DFT results

r2SCAN+rVV10 predicts that ZrTiB4(10-12) surface (P6/mmm) has an electron work function of 4.34 eV.
r2SCAN+rVV10 predicts that the (103) surface of Li2TaO3 (Immm) has an electron work function of 2.37 eV.
PBEsol gives Zr3SiO(132) surface (Cmcm) an electron work function of 3.53 eV.
r²SCAN predicts that Sc7Ni2Te2(010) surface (Imm2) has an electron work function of 3.75 eV.
r2SCAN+rVV10 gives CoB(111) surface (Cmcm) (nonmagnetic calculation) an electron work function of 5.39 eV.
r²SCAN gives Ti2VC2(01-18) surface (R-3m) an electron work function of 3.65 eV.
r²SCAN gives AuZn4(231) surface (I4/m) an electron work function of 4.29 eV.
r²SCAN gives SrLa2Fe6Si6(001) surface (I4/mmm) an electron work function of 1.52 eV.
r²SCAN gives MoCo(10-14) surface (R-3m) an electron work function of 4.56 eV.
r²SCAN gives the (0001) surface of Ir2AlGe2 (P-3m1) an electron work function of 4.81 eV.
r²SCAN gives Sc2Mn3Ir(010) surface (C2/m) an electron work function of 3.72 eV.
r²SCAN gives the (001) surface of Li2Ta3N5 (C2/m) an electron work function of 3.12 eV.